DFT results

Calculations on Se3Br2 (C2) with r2SCAN+rVV10 yield a volume per atom of 29.4 Å³ per atom.
With r2SCAN, we obtain for La3LuO (Pm-3m) a formation energy per atom of -1.23 eV per atom.
With r2SCAN+rVV10, we obtain for La$_2$CoBe$_3$ intermetallic (Pmm2, no. 25) a formation energy per atom of 0.19 eV per atom.
Calculations on LiMg2Pt2P2 (P-4m2) with r2SCAN, from the optical spectrum yield a free-carrier plasma frequency ω$_p$ of 4.58 eV.
With G0W0@r2SCAN, we obtain for BeB$_2$Se$_4$ (I-4, no. 82) (start: r²SCAN) a minimum direct G0W0 band gap (r2SCAN starting point) of 3.33 eV and an energy of the minimum direct gap above E$_g$ in r²SCAN-based G₀W₀ of 0.00 eV.
Calculations on CaScNi2As2 (P63/mmc) with r2SCAN yield a density of 5.70 g/cm3, an energy above the lowest-energy combination of other phases of 22 meV per atom, a cohesive energy of 4.50 eV per atom and an electronic DOS g(E$_F$) of 0.39 per eV per atom.
With r2SCAN+rVV10, we obtain for LiZnGe (P4/nmm) a net magnetization of 0.00 μB/atom.
Calculations on actinium bismuth selenide (AcBiSe) (I4/mmm, no. 139) with r2SCAN yield a net magnetization of 0.00 μB/atom.